Task: estimate the PBEsol result for the (110) surface of Y2PdAg in P4/mmm (14.9 Å film).
Answer: workfunction 3.3 eV

Q: What does PBEsol give for a neutral Nb antisite on the vanadium site (Nb_V) (next to 1 V) in Nb₃V₄Sn₂ in P3̄m1, trigonal (36-atom simulation cell, with respect to the elemental phases)?
A: The ΔE_f is 0.2 eV.

Task: estimate the optB88-vdW result for the (110) TiPt₂Cu surface in P4/mmm, tetragonal (6.8-Å-thick slab) (remark: doubtful: it includes the strain energy of another functional's geometry).
Answer: surface formation energy 1.6 J/m²

Q: What does r2SCAN give for Pt replacing Mo (PtMo) in A15 Mo₃Ge (1/24 substitution)?
A: The density of states within about 0.4 eV of the Fermi energy is 0.535 states/eV per atom.

Task: estimate the PBEsol result for Hg replacing Li (HgLi) (site 3 of 4) in Li₄CuCl₅ in R3m, rhombohedral (1/16 substitution) (remark: doubtful: the moment doesn't fit the electron count, so bands are partly filled on this k-mesh).
Answer: net spin magnetization integrated over the cell 0.556 μ_B and largest atomic spin magnetic moment 0.109 μ_B

Task: estimate the vdW-DF-C09 result for Au14ZnIn in P4/mmm.
Answer: density of states within about 0.4 eV of the Fermi energy 0.311 states/eV per atom

Task: estimate the rev-vdW-DF2 result for the (100) Zr₂AuGe₂ surface in P4/mbm, tetragonal (10.2-Å-thick slab).
Answer: workfunction 3.8 eV

Task: estimate the B3PW91 result for SrPbCa2Zn2S6 in Amm2.
Answer: E_onset (α = 10 μm⁻¹) 4.354 eV, optical reflectivity at a wavelength of 589 nm 17.03 %, refractive index at 589 nm 2.405, k at 589 nm 0.000, refractive index at 193 nm 2.472 and k at 193 nm 1.792